Relaxed structures from a DFT study of interstitial Mg at the perfect basal screw dislocation in AlN (P63mc)

They can include metastable forms and reference structures, such as a clean host or a free molecule. Learned potentials proposed many of the starting structures, and made any amorphous part.

The defect in the dipole's cell (Al288MgN288, charge +2), relaxed in r2SCAN:
577
Lattice="16.2484 -14.9327 1.5532 16.1962 14.9327 -1.5536 0 0 12.4276" pbc="T T T"
N 22.733 7.189 -0.658
Al 10.131 7.77 -0.6
Al 20.938 7.778 -0.48
N 20.944 9.673 -0.455
N 20.944 4.694 -0.381
Al 11.944 5.288 -0.383
N 11.927 7.196 -0.434
N 17.34 7.176 -0.367
Al 15.548 7.754 -0.358
N 15.55 9.651 -0.358
Al 11.965 10.208 -0.435
Al 17.347 10.245 -0.353
N 15.548 4.691 -0.28
Al 17.341 5.28 -0.294
N 17.338 12.144 -0.284
Al 15.553 12.718 -0.254
N 11.928 2.204 -0.164
Al 20.923 2.798 -0.238
N 17.326 2.198 -0.126
Al 15.536 2.793 -0.134
N 15.56 -0.289 0.116
Al 17.344 0.302 0.088
Mg 26.911 1.249 0.134
N 20.958 -0.306 0.171
Al 11.959 0.301 0.159
Al 22.727 0.321 0.22
N 3.767 2.202 0.182
Al 29.089 2.821 0.201
Al 15.555 -2.186 0.263
N 11.963 -2.782 0.357
Al 20.921 -2.204 0.384
N 10.201 -0.293 0.353
N 25.452 2.505 0.395
Al 10.178 -2.178 0.504
Al 7.441 2.795 0.514
N 10.163 -5.253 0.628
Al 22.726 -4.713 0.634
N 22.713 -2.816 0.599
N 7.436 4.696 0.577
Al 25.438 5.288 0.615
N 26.386 -5.227 0.925
Al 6.539 -4.656 0.937
N 9.213 7.185 0.935
Al 23.645 7.782 0.877
N 6.527 -2.759 0.965
Al 23.673 2.841 1.02
N 23.642 4.729 0.978
Al 9.222 5.275 0.953
Al 26.463 -2.307 1.141
N 20.036 7.183 1.09
Al 12.848 7.751 1.132
N 12.855 9.651 1.125
Al 20.036 10.257 1.117
N 28.238 -2.81 1.227
Al 4.738 -2.193 1.176
N 26.455 -0.382 1.162
N 9.176 2.201 1.235
N 12.851 4.698 1.195
Al 20.033 5.289 1.175
N 14.642 7.176 1.197
Al 18.241 7.764 1.179
N 18.243 9.661 1.192
Al 14.665 10.214 1.205
Al 6.482 0.331 1.306
N 18.244 4.693 1.265
Al 14.648 5.276 1.259
N 14.678 12.108 1.29
Al 18.24 12.733 1.281
N 4.72 -0.296 1.377
N 31.773 -0.31 1.44
N 14.631 2.203 1.435
N 20.014 2.198 1.357
Al 12.842 2.799 1.375
Al 18.227 2.796 1.402
Al 28.337 0.07 1.542
Al 1.128 0.292 1.463
N 14.64 -12.749 1.671
Al 18.237 -12.139 1.7
N 12.875 -0.29 1.727
N 18.255 -0.296 1.665
Al 14.653 0.302 1.651
Al 20.034 0.31 1.671
N 28.101 2.08 1.7
N 18.243 -10.243 1.843
N 14.659 -2.778 1.833
Al 18.241 -2.194 1.831
Al 4.678 2.805 1.778
N 12.853 -10.245 1.933
Al 14.662 -9.642 1.862
Al 20.037 -9.647 1.928
N 14.65 -7.755 1.92
Al 18.24 -7.167 1.931
N 18.244 -5.273 1.918
Al 14.656 -4.67 1.917
N 20.031 -2.793 1.932
Al 12.866 -2.185 1.883
N 23.76 -0.319 1.911
Al 9.223 0.284 1.898
N 6.434 2.185 1.935
N 20.035 -7.754 2.014
Al 12.865 -7.135 1.994
N 12.865 -5.254 2.003
Al 20.035 -4.691 1.99
Al 26.338 2.938 2.015
N 9.239 -2.762 2.103
Al 6.497 5.264 2.122
N 9.242 -7.743 2.178
Al 23.659 -7.185 2.233
N 23.671 -5.278 2.198
Al 9.249 -4.66 2.197
Al 23.667 -2.218 2.153
N 26.387 4.775 2.162
N 7.457 -5.251 2.463
Al 25.458 -4.717 2.491
Al 7.459 -2.175 2.507
Al 22.724 5.3 2.543
N 22.732 7.192 2.461
Al 10.133 7.743 2.513
N 25.456 -2.81 2.58
N 10.155 4.694 2.552
Al 20.938 7.777 2.629
N 3.831 -2.781 2.73
N 7.502 -0.28 2.716
N 22.679 2.172 2.702
N 20.939 4.704 2.732
Al 11.946 5.278 2.724
N 11.932 7.177 2.674
N 17.342 7.175 2.741
N 20.944 9.672 2.653
Al 11.938 10.201 2.677
Al 29.15 -2.294 2.85
Al 25.441 0.28 2.765
Al 10.153 2.804 2.777
N 15.548 4.69 2.826
Al 17.341 5.28 2.812
Al 15.548 7.751 2.754
N 15.553 9.646 2.758
Al 17.348 10.242 2.757
N 17.346 12.139 2.829
N 11.929 2.202 2.942
Al 20.914 2.808 2.869
Al 15.564 12.717 2.864
N 29.175 -0.395 3.045
N 2.027 -0.3 2.992
Al 3.812 0.309 2.978
Al 30.932 0.275 3.042
N 17.326 2.199 2.978
Al 15.536 2.792 2.971
N 17.334 -12.744 3.229
Al 15.556 -12.146 3.248
N 15.561 -0.289 3.222
Al 17.345 0.303 3.192
N 20.956 -0.309 3.268
Al 11.959 0.3 3.264
Al 22.709 0.319 3.317
N 3.768 2.199 3.29
Al 29.055 2.77 3.298
N 15.551 -10.255 3.396
Al 17.347 -9.651 3.405
N 17.344 -2.784 3.39
Al 15.554 -2.186 3.37
N 20.947 -10.23 3.48
Al 11.976 -9.6 3.52
N 17.34 -7.758 3.476
Al 15.55 -7.161 3.475
N 15.552 -5.269 3.472
Al 17.344 -4.679 3.463
N 11.963 -2.783 3.465
Al 20.944 -2.208 3.479
N 10.2 -0.294 3.459
N 25.402 2.188 3.467
N 11.961 -7.726 3.555
Al 20.946 -7.176 3.583
N 20.955 -5.275 3.556
Al 11.958 -4.671 3.565
Al 10.178 -2.178 3.611
Al 7.44 2.79 3.621
Al 10.155 -7.149 3.716
N 10.163 -5.255 3.736
Al 22.743 -4.69 3.726
N 22.74 -2.786 3.686
N 7.435 4.687 3.685
N 22.743 -7.766 3.758
Al 25.437 5.323 3.751
N 26.388 -5.289 4.042
Al 6.54 -4.659 4.042
N 9.208 7.167 4.048
Al 23.64 7.792 3.989
N 6.528 -2.762 4.072
Al 23.649 2.801 4.143
N 23.662 4.694 4.082
Al 9.22 5.265 4.062
Al 26.406 -2.221 4.173
N 20.034 7.185 4.199
Al 12.849 7.745 4.236
N 12.853 9.639 4.228
Al 20.038 10.255 4.225
N 28.184 -2.838 4.333
Al 4.74 -2.195 4.284
N 26.441 -0.328 4.279
N 9.177 2.2 4.344
N 12.852 4.692 4.303
Al 20.028 5.293 4.284
N 14.642 7.169 4.305
Al 18.24 7.765 4.287
N 18.245 9.66 4.301
Al 14.649 10.228 4.307
Al 6.483 0.33 4.414
N 18.24 4.693 4.374
Al 14.647 5.273 4.366
N 14.643 12.128 4.389
Al 18.246 12.734 4.389
N 4.722 -0.297 4.485
Al 28.191 0.269 4.547
N 14.631 2.202 4.541
N 20.007 2.196 4.462
Al 12.843 2.795 4.482
Al 18.222 2.796 4.508
N 31.808 -0.315 4.568
Al 1.143 0.295 4.58
N 14.639 -12.761 4.777
Al 18.238 -12.139 4.808
N 12.874 -0.289 4.834
N 18.253 -0.297 4.77
Al 14.653 0.302 4.757
Al 20.032 0.306 4.773
N 28.143 2.17 4.836
N 18.244 -10.243 4.949
N 14.656 -2.78 4.939
Al 18.245 -2.196 4.933
Al 4.678 2.805 4.886
N 12.864 -10.27 5.024
Al 14.659 -9.655 4.967
Al 20.038 -9.647 5.033
N 14.648 -7.763 5.027
Al 18.242 -7.168 5.037
N 18.247 -5.273 5.023
Al 14.654 -4.672 5.024
N 20.038 -2.792 5.028
Al 12.866 -2.184 4.99
N 23.738 -0.302 5.026
Al 9.223 0.284 5.005
N 6.434 2.184 5.045
Al 26.368 2.803 5.026
N 20.036 -7.754 5.118
Al 12.863 -7.146 5.105
N 12.863 -5.262 5.112
Al 20.039 -4.689 5.092
N 9.241 -2.762 5.211
Al 23.67 -2.202 5.247
N 26.374 4.683 5.236
Al 6.496 5.264 5.226
N 9.238 -7.729 5.295
Al 23.661 -7.184 5.335
N 23.673 -5.276 5.296
Al 9.251 -4.66 5.305
N 7.457 -5.246 5.574
Al 25.464 -4.702 5.574
Al 7.459 -2.177 5.614
Al 22.726 5.284 5.647
N 22.733 7.179 5.565
Al 10.134 7.745 5.612
N 25.453 -2.794 5.662
N 10.156 4.692 5.663
Al 20.939 7.774 5.737
N 3.835 -2.782 5.839
N 7.504 -0.282 5.824
Al 25.443 0.263 5.85
N 22.662 2.174 5.814
N 20.936 4.702 5.838
Al 11.946 5.276 5.831
N 11.931 7.174 5.78
N 17.339 7.176 5.848
N 20.946 9.67 5.761
Al 11.939 10.214 5.765
Al 29.104 -2.226 5.902
Al 10.153 2.803 5.886
N 15.545 4.689 5.935
Al 17.337 5.281 5.919
Al 15.546 7.755 5.856
N 15.549 9.651 5.857
Al 17.344 10.245 5.86
N 17.339 12.142 5.93
Al 20.902 2.807 5.977
Al 15.554 12.722 5.954
N 2.038 -0.3 6.105
N 29.108 -0.327 6.058
Al 3.817 0.312 6.088
Al 30.889 0.28 6.126
N 11.931 2.203 6.051
N 17.322 2.198 6.085
Al 15.533 2.792 6.078
N 17.335 -12.741 6.338
N 15.558 -0.291 6.328
Al 17.342 0.301 6.296
Al 15.551 -12.148 6.357
N 20.946 -0.31 6.376
Al 11.961 0.301 6.372
Al 22.698 0.323 6.424
N 3.768 2.202 6.399
Al 29.061 2.788 6.408
N 15.551 -10.255 6.504
Al 17.346 -9.653 6.511
N 17.343 -2.786 6.492
Al 15.553 -2.187 6.475
N 25.397 2.168 6.545
N 20.947 -10.23 6.586
Al 11.964 -9.646 6.614
N 17.341 -7.76 6.581
Al 15.55 -7.165 6.579
N 15.551 -5.272 6.577
Al 17.343 -4.681 6.566
N 11.964 -2.782 6.573
Al 20.941 -2.21 6.578
N 10.201 -0.291 6.566
N 11.952 -7.754 6.66
Al 20.946 -7.177 6.687
N 20.953 -5.278 6.661
Al 11.96 -4.67 6.672
Al 10.178 -2.176 6.718
Al 7.442 2.797 6.73
Al 10.16 -7.143 6.825
N 10.166 -5.253 6.845
Al 22.742 -4.691 6.817
N 22.736 -2.787 6.78
N 7.437 4.697 6.794
Al 25.443 5.291 6.826
N 22.742 -7.769 6.861
N 26.389 -5.286 7.139
Al 23.645 7.782 7.092
Al 6.54 -4.657 7.151
N 6.529 -2.761 7.181
Al 26.397 -2.219 7.242
Al 23.654 2.79 7.241
N 23.663 4.683 7.188
Al 9.224 5.274 7.17
N 9.214 7.182 7.158
N 20.031 7.184 7.306
Al 12.847 7.749 7.336
N 12.85 9.647 7.326
Al 20.036 10.256 7.33
N 28.181 -2.821 7.419
Al 4.741 -2.193 7.392
N 26.425 -0.33 7.396
N 12.851 4.697 7.413
Al 20.025 5.293 7.39
N 14.64 7.174 7.412
Al 18.238 7.767 7.393
N 18.241 9.662 7.406
Al 14.653 10.226 7.409
Al 6.485 0.334 7.521
N 9.178 2.203 7.452
N 18.238 4.693 7.48
Al 14.647 5.276 7.473
N 14.653 12.125 7.49
Al 18.239 12.735 7.492
N 4.725 -0.296 7.594
Al 28.181 0.273 7.595
N 19.996 2.193 7.569
Al 12.843 2.799 7.591
Al 18.215 2.796 7.615
N 31.793 -0.311 7.655
Al 1.133 0.295 7.678
N 14.632 2.203 7.65
N 14.643 -12.753 7.893
Al 18.236 -12.139 7.917
N 12.876 -0.288 7.942
N 18.244 -0.3 7.876
Al 14.654 0.303 7.864
Al 20.019 0.304 7.876
N 14.658 -2.782 8.046
Al 18.237 -2.198 8.035
N 28.134 2.171 7.951
Al 4.68 2.809 7.993
N 12.864 -10.255 8.142
N 18.243 -10.243 8.058
Al 14.658 -9.653 8.074
Al 20.037 -9.648 8.139
N 14.65 -7.761 8.133
Al 18.239 -7.17 8.142
N 18.241 -5.276 8.128
Al 14.654 -4.676 8.129
N 20.024 -2.8 8.123
Al 12.868 -2.182 8.097
N 23.726 -0.315 8.14
Al 9.225 0.287 8.114
Al 26.361 2.807 8.087
N 20.034 -7.756 8.223
Al 12.86 -7.158 8.206
N 12.863 -5.269 8.216
Al 20.032 -4.697 8.192
N 6.435 2.189 8.151
N 9.24 -2.758 8.317
Al 23.658 -2.213 8.336
N 26.371 4.688 8.332
Al 6.498 5.272 8.337
N 9.244 -7.749 8.391
Al 23.66 -7.191 8.434
N 23.669 -5.289 8.392
Al 9.25 -4.654 8.41
N 7.46 -5.252 8.679
Al 25.454 -4.716 8.659
N 25.443 -2.813 8.742
Al 7.459 -2.172 8.721
Al 22.722 5.281 8.747
N 22.731 7.177 8.668
Al 10.131 7.767 8.723
N 10.156 4.7 8.771
Al 20.937 7.774 8.841
N 3.83 -2.781 8.944
N 7.504 -0.278 8.932
Al 25.429 0.277 8.932
N 22.644 2.153 8.915
N 20.935 4.698 8.942
Al 11.944 5.287 8.938
N 11.927 7.193 8.887
N 20.945 9.67 8.866
Al 11.958 10.206 8.873
Al 29.122 -2.245 8.972
Al 10.154 2.808 8.994
N 15.546 4.69 9.042
Al 17.339 5.281 9.028
N 17.338 7.177 8.955
Al 15.546 7.757 8.963
N 15.547 9.654 8.965
Al 17.344 10.246 8.967
N 17.335 12.144 9.037
N 29.123 -0.342 9.11
Al 20.892 2.803 9.08
Al 15.551 12.723 9.059
N 2.028 -0.298 9.209
Al 3.812 0.312 9.193
Al 30.899 0.282 9.214
N 11.93 2.205 9.159
N 17.325 2.197 9.196
Al 15.535 2.793 9.187
N 17.33 -12.741 9.448
N 15.559 -0.29 9.436
Al 17.343 0.3 9.407
Al 15.544 -12.147 9.464
N 20.925 -0.324 9.478
Al 11.961 0.302 9.48
Al 22.671 0.299 9.518
N 3.768 2.203 9.504
Al 29.036 2.788 9.515
N 15.549 -10.254 9.614
Al 17.344 -9.652 9.619
N 17.346 -2.785 9.603
Al 15.554 -2.187 9.583
N 25.376 2.186 9.621
N 20.949 -10.224 9.695
Al 11.962 -9.641 9.721
N 17.34 -7.759 9.689
Al 15.549 -7.163 9.686
N 15.552 -5.271 9.685
Al 17.344 -4.681 9.674
N 11.965 -2.781 9.677
Al 20.91 -2.22 9.671
N 10.202 -0.292 9.674
N 11.952 -7.75 9.771
Al 20.937 -7.185 9.794
N 20.937 -5.29 9.768
Al 11.962 -4.668 9.774
N 22.692 -2.84 9.838
Al 10.179 -2.176 9.826
Al 7.442 2.798 9.836
Al 10.161 -7.133 9.918
N 10.167 -5.246 9.944
Al 22.723 -4.729 9.902
N 7.438 4.699 9.9
Al 25.423 5.36 9.895
N 22.744 -7.751 9.974
Al 23.634 7.8 10.193
N 26.381 -5.235 10.26
Al 6.538 -4.654 10.254
N 6.527 -2.758 10.284
Al 26.445 -2.299 10.256
Al 23.624 2.786 10.331
N 23.666 4.685 10.289
Al 9.222 5.281 10.276
N 9.21 7.196 10.261
N 20.033 7.183 10.413
Al 12.849 7.754 10.448
N 12.854 9.654 10.44
Al 20.037 10.257 10.436
N 28.211 -2.825 10.516
Al 4.738 -2.191 10.497
N 26.446 -0.384 10.465
N 12.85 4.702 10.518
Al 20.029 5.29 10.498
N 14.64 7.175 10.518
Al 18.239 7.767 10.5
N 18.242 9.663 10.511
Al 14.657 10.231 10.519
Al 28.228 0.201 10.62
Al 6.483 0.333 10.628
N 9.177 2.203 10.558
N 18.242 4.691 10.587
Al 14.647 5.277 10.58
N 14.647 12.135 10.6
Al 18.239 12.735 10.598
N 4.721 -0.295 10.699
N 20.011 2.189 10.683
Al 12.842 2.801 10.698
Al 18.224 2.794 10.726
N 31.775 -0.308 10.761
Al 1.126 0.294 10.784
N 14.631 2.204 10.757
N 14.622 -12.754 11.007
Al 18.237 -12.139 11.021
N 12.875 -0.289 11.049
N 18.25 -0.299 10.988
Al 14.654 0.303 10.972
Al 20.028 0.299 10.994
Al 18.241 -2.197 11.149
N 28.048 2.158 11.084
Al 4.679 2.808 11.1
Al 26.261 3.003 11.094
N 18.243 -10.243 11.165
Al 14.655 -9.652 11.18
Al 20.036 -9.648 11.249
N 14.647 -7.76 11.24
N 18.243 -5.272 11.238
Al 14.656 -4.671 11.236
N 14.659 -2.779 11.154
N 20.038 -2.793 11.247
Al 12.867 -2.183 11.204
N 23.628 -0.439 11.211
Al 9.223 0.286 11.22
N 12.857 -10.262 11.258
N 20.033 -7.757 11.334
Al 18.239 -7.167 11.25
Al 12.863 -7.143 11.31
N 12.864 -5.259 11.32
Al 20.035 -4.694 11.307
N 6.435 2.188 11.257
N 9.24 -2.761 11.423
Al 23.494 -2.332 11.418
N 26.375 4.812 11.392
Al 6.498 5.272 11.441
N 9.233 -7.704 11.482
Al 23.661 -7.168 11.549
N 23.672 -5.233 11.513
Al 9.25 -4.66 11.517
N 7.454 -5.241 11.783
Al 25.457 -4.678 11.792
Al 7.459 -2.175 11.827
N 25.442 -2.639 11.876
Al 25.321 -0.631 11.919
N 10.156 4.699 11.873
Al 22.727 5.298 11.855
N 3.829 -2.78 12.05
N 7.502 -0.28 12.037
N 22.704 2.156 12.022
Al 29.115 -2.24 12.097
Al 10.153 2.808 12.098
N 2.024 -0.298 12.313
N 29.07 -0.312 12.254
Al 3.81 0.311 12.299
Al 30.89 0.288 12.327
N 17.331 -12.742 12.55
Al 15.553 -12.141 12.562
N 15.548 -10.25 12.72
Al 17.346 -9.65 12.725
N 17.347 -2.784 12.712
N 20.949 -10.225 12.802
Al 11.975 -9.599 12.823
N 17.34 -7.757 12.797
Al 15.55 -7.161 12.792
N 15.551 -5.269 12.792
Al 17.344 -4.679 12.783
N 11.962 -7.723 12.876
Al 20.939 -7.181 12.903
N 20.944 -5.284 12.879
Al 11.959 -4.671 12.882
Al 10.155 -7.147 13.036
N 22.744 -7.752 13.075
